DFT results

Task: estimate the r2SCAN meta-GGA result for Rh2AlB2 (Cmmm, orthorhombic).
Answer: formation enthalpy -0.35 eV/atom